[PBEsol+U] MgZn2O3 (space group Cm), Cm order with 39% unlike pairs (remark: doubtful: it includes the strain energy of another functional's geometry): E − E(Cm order, 50% unlike pairs) = 1.722 meV atom⁻¹
[MACE-MPA-0+D3(BJ) (machine-learned potential)] W4S5Se3 (space group Cm), Cm order with 25% unlike pairs: E − E(Cm order, 50% unlike pairs) = -3.569 meV atom⁻¹